{"compound": "amorphous oxide with a metal composition of In:Ga:Zn = 1:4:1", "system": "Ga atom (neighbours O at 1.80, 1.80, 1.89 and 1.89 Å; nearest metal Ga at 3.06 Å; 4.73 Å from the defect) at an O vacancy (charge +1; the missing O was bonded to 1 In, 1 Ga and 1 Zn; nearest metals In at 2.0 Å, Ga at 2.1 Å, Zn at 2.2 Å, Ga at 3.3 Å and Ga at 3.7 Å)", "method": "HSE06 on r2SCAN geometries", "remark": "not checked against measurements; a learned potential made the glass; this method's Ga and In couplings were 30 to 70% too small in two measured radicals; the isotropic part lacks core polarization; this form is never the stable one in HSE06", "isotropic ⁶⁹Ga hyperfine coupling [MHz]": 52.8, "principal ⁶⁹Ga hyperfine value (smallest in size) [MHz]": 50.4, "principal ⁶⁹Ga hyperfine value (middle in size) [MHz]": 50.6, "principal ⁶⁹Ga hyperfine value (largest in size) [MHz]": 57.3}
{"compound": "Ga2O3 (amorphous)", "system": "Ga atom (neighbours O at 1.87, 1.89, 1.91, 1.95 and 1.96 Å; nearest metal Ga at 2.89 Å; 2.53 Å from the defect) at interstitial H (charge 0; as unbonded H; nearest metals Ga at 2.4 Å, Ga at 2.4 Å, Ga at 2.5 Å, Ga at 2.7 Å and Ga at 3.0 Å)", "method": "LAK on r2SCAN geometries", "remark": "a learned potential made the glass; the isotropic part lacks core polarization; this form is never the stable one in HSE06", "isotropic ⁶⁹Ga hyperfine coupling [MHz]": -34.4, "principal ⁶⁹Ga hyperfine value (smallest in size) [MHz]": -33.5, "principal ⁶⁹Ga hyperfine value (middle in size) [MHz]": -33.9, "principal ⁶⁹Ga hyperfine value (largest in size) [MHz]": -35.7}
{"compound": "amorphous Ga-Zn mixed oxide with a molar Ga-to-Zn ratio of 1:5", "system": "Ga atom (neighbours O at 1.85, 1.86 and 1.92 Å; nearest metal Ga at 3.12 Å; 1.73 Å from the defect) with the most spin in its sphere at an O vacancy (charge +1; the missing O was bonded to 1 Ga and 2 Zn; nearest metals Ga at 1.7 Å, Zn at 1.9 Å, Zn at 2.3 Å, Zn at 3.3 Å and Zn at 3.6 Å)", "method": "HSE06 on r2SCAN geometries", "remark": "not checked against measurements; a learned potential made the glass; the structure isn't a minimum in HSE06; this method's Ga and In couplings were 30 to 70% too small in two measured radicals; the isotropic part lacks core polarization; this form is never the stable one in HSE06", "isotropic ⁶⁹Ga hyperfine coupling [MHz]": 1802, "principal ⁶⁹Ga hyperfine value (smallest in size) [MHz]": 1730, "principal ⁶⁹Ga hyperfine value (middle in size) [MHz]": 1731, "principal ⁶⁹Ga hyperfine value (largest in size) [MHz]": 1945}
{"compound": "amorphous oxide with a metal composition of In:Ga:Zn = 1:1:4", "system": "Ga atom (neighbours O at 1.85, 1.86 and 1.87 Å; nearest metal Zn at 2.90 Å; 1.76 Å from the defect) with the most spin in its sphere at an O vacancy holding one H (charge 0; as H on metal; the missing O was bonded to 1 Ga and 2 Zn; nearest metals Ga at 1.8 Å, Zn at 1.9 Å, Zn at 2.1 Å, Zn at 3.2 Å and Zn at 3.2 Å)", "method": "r2SCAN meta-GGA", "remark": "not checked against measurements; a learned potential made the glass; this method's Ga and In couplings were 30 to 70% too small in two measured radicals; the isotropic part lacks core polarization; this form is never the stable one in HSE06", "isotropic ⁶⁹Ga hyperfine coupling [MHz]": 1911, "principal ⁶⁹Ga hyperfine value (smallest in size) [MHz]": 1839, "principal ⁶⁹Ga hyperfine value (middle in size) [MHz]": 1842, "principal ⁶⁹Ga hyperfine value (largest in size) [MHz]": 2053}
{"compound": "amorphous oxide with a metal composition of In:Ga:Zn = 2:1:1", "system": "Ga atom (neighbours O at 1.79, 1.80 and 1.82 Å; nearest metal In at 2.96 Å; 1.85 Å from the defect) at an O vacancy (charge +1; the missing O was bonded to 2 In and 1 Ga; nearest metals Ga at 1.8 Å, In at 2.1 Å, In at 2.4 Å, In at 2.8 Å and Ga at 3.4 Å)", "method": "r2SCAN meta-GGA", "remark": "not checked against measurements; a learned potential made the glass; this method's Ga and In couplings were 30 to 70% too small in two measured radicals; the isotropic part lacks core polarization; this form is never the stable one in HSE06", "isotropic ⁶⁹Ga hyperfine coupling [MHz]": 274, "principal ⁶⁹Ga hyperfine value (smallest in size) [MHz]": 235, "principal ⁶⁹Ga hyperfine value (middle in size) [MHz]": 238, "principal ⁶⁹Ga hyperfine value (largest in size) [MHz]": 348}
{"compound": "amorphous InGaZnO4 quenched at 3 K/ps", "system": "Ga atom (neighbours O at 1.81, 1.81 and 1.87 Å; nearest metal Zn at 2.82 Å; 1.55 Å from the defect) with the most spin in its sphere at an O vacancy (charge +1; the missing O was bonded to 2 In, 1 Ga and 1 Zn; nearest metals Ga at 1.5 Å, Zn at 2.0 Å, In at 2.1 Å, In at 2.6 Å and Zn at 3.3 Å)", "method": "HSE06 on r2SCAN geometries", "remark": "not checked against measurements; a learned potential made the glass; this method's Ga and In couplings were 30 to 70% too small in two measured radicals; the isotropic part lacks core polarization; this form is never the stable one in HSE06", "isotropic ⁶⁹Ga hyperfine coupling [MHz]": 1118, "principal ⁶⁹Ga hyperfine value (smallest in size) [MHz]": 1062, "principal ⁶⁹Ga hyperfine value (middle in size) [MHz]": 1065, "principal ⁶⁹Ga hyperfine value (largest in size) [MHz]": 1228}
{"compound": "amorphous Ga-Zn oxide (Ga:Zn = 1:1)", "system": "Ga atom (neighbours O at 1.81, 1.83, 1.87 and 1.90 Å; nearest metal Zn at 3.05 Å; 4.19 Å from the defect) at an O vacancy (charge +1; the missing O was bonded to 2 Ga and 1 Zn; nearest metals Ga at 1.6 Å, Zn at 2.6 Å, Ga at 2.7 Å, Ga at 3.1 Å and Zn at 3.2 Å)", "method": "LAK on r2SCAN geometries", "remark": "not checked against measurements; a learned potential made the glass; the isotropic part lacks core polarization; this form is never the stable one in HSE06", "isotropic ⁶⁹Ga hyperfine coupling [MHz]": 91.0, "principal ⁶⁹Ga hyperfine value (smallest in size) [MHz]": 86.0, "principal ⁶⁹Ga hyperfine value (middle in size) [MHz]": 87.0, "principal ⁶⁹Ga hyperfine value (largest in size) [MHz]": 101}
{"compound": "amorphous Ga-Zn oxide (Ga:Zn = 2:1)", "system": "Ga atom (neighbours O at 1.83, 1.88 and 1.90 Å; H at 1.84 Å; nearest metal Ga at 2.75 Å; 1.64 Å from the defect) at an O vacancy holding one H (charge 0; as H on metal; the missing O was bonded to 3 Ga; nearest metals Ga at 1.6 Å, Ga at 1.9 Å, Ga at 2.1 Å, Ga at 3.6 Å and Ga at 3.6 Å)", "method": "LAK on r2SCAN geometries", "remark": "not checked against measurements; a learned potential made the glass; the isotropic part lacks core polarization; this form is never the stable one in HSE06", "isotropic ⁶⁹Ga hyperfine coupling [MHz]": 967, "principal ⁶⁹Ga hyperfine value (smallest in size) [MHz]": 923, "principal ⁶⁹Ga hyperfine value (middle in size) [MHz]": 929, "principal ⁶⁹Ga hyperfine value (largest in size) [MHz]": 1050}
{"compound": "amorphous Ga-Zn oxide (Ga:Zn = 5:1)", "system": "Ga atom (neighbours O at 1.81, 1.84 and 1.85 Å; H at 1.59 Å; nearest metal Ga at 3.06 Å; 1.59 Å from the defect) at an O vacancy holding one H (charge 0; as H on metal; the missing O was bonded to 3 Ga and 1 Zn; nearest metals Ga at 1.6 Å, Ga at 1.9 Å, Ga at 2.3 Å, Zn at 2.7 Å and Ga at 3.4 Å)", "method": "r2SCAN meta-GGA", "remark": "not checked against measurements; a learned potential made the glass; this method's Ga and In couplings were 30 to 70% too small in two measured radicals; the isotropic part lacks core polarization; this form is never the stable one in HSE06", "isotropic ⁶⁹Ga hyperfine coupling [MHz]": 493, "principal ⁶⁹Ga hyperfine value (smallest in size) [MHz]": 470, "principal ⁶⁹Ga hyperfine value (middle in size) [MHz]": 471, "principal ⁶⁹Ga hyperfine value (largest in size) [MHz]": 537}
{"compound": "amorphous Ga-Zn mixed oxide with a molar Ga-to-Zn ratio of 1:2", "system": "Ga atom (neighbours O at 1.85, 1.85, 1.85 and 1.87 Å; nearest metal Ga at 2.73 Å; 4.3 Å from the defect) at an O vacancy (charge +1; the missing O was bonded to 1 Ga and 3 Zn; nearest metals Ga at 2.0 Å, Zn at 2.2 Å, Zn at 2.3 Å, Zn at 2.7 Å and Zn at 3.3 Å)", "method": "HSE06 on r2SCAN geometries", "remark": "not checked against measurements; a learned potential made the glass; this method's Ga and In couplings were 30 to 70% too small in two measured radicals; the isotropic part lacks core polarization; this form is never the stable one in HSE06", "isotropic ⁶⁹Ga hyperfine coupling [MHz]": 49.0, "principal ⁶⁹Ga hyperfine value (smallest in size) [MHz]": 47.8, "principal ⁶⁹Ga hyperfine value (middle in size) [MHz]": 49.2, "principal ⁶⁹Ga hyperfine value (largest in size) [MHz]": 50.1}
{"compound": "amorphous oxide with a metal composition of In:Ga:Zn = 2:3:1", "system": "Ga atom (neighbours O at 1.82, 1.84, 1.88 and 1.88 Å; nearest metal Zn at 3.01 Å; 2.92 Å from the defect) at interstitial H (charge 0; as H on metal; nearest metals Zn at 1.8 Å, Ga at 2.6 Å, Ga at 2.7 Å, Ga at 2.9 Å and Zn at 3.1 Å)", "method": "LAK on r2SCAN geometries", "remark": "a learned potential made the glass; the isotropic part lacks core polarization; this form is never the stable one in HSE06", "isotropic ⁶⁹Ga hyperfine coupling [MHz]": -29.2, "principal ⁶⁹Ga hyperfine value (smallest in size) [MHz]": -28.2, "principal ⁶⁹Ga hyperfine value (middle in size) [MHz]": -28.7, "principal ⁶⁹Ga hyperfine value (largest in size) [MHz]": -30.6}
{"compound": "amorphous In-Ga-Zn oxide (In:Ga:Zn = 1:3:6)", "system": "Ga atom (neighbours O at 1.85, 1.86 and 1.90 Å; nearest metal Zn at 3.08 Å; 2.06 Å from the defect) with the most spin in its sphere at an O vacancy (charge +1; the missing O was bonded to 1 In, 1 Ga and 1 Zn; nearest metals Ga at 2.1 Å, In at 2.1 Å, Zn at 2.5 Å, Zn at 3.2 Å and Ga at 3.4 Å)", "method": "LAK on r2SCAN geometries", "remark": "not checked against measurements; a learned potential made the glass; the isotropic part lacks core polarization; this form is never the stable one in HSE06", "isotropic ⁶⁹Ga hyperfine coupling [MHz]": 2624, "principal ⁶⁹Ga hyperfine value (smallest in size) [MHz]": 2554, "principal ⁶⁹Ga hyperfine value (middle in size) [MHz]": 2555, "principal ⁶⁹Ga hyperfine value (largest in size) [MHz]": 2764}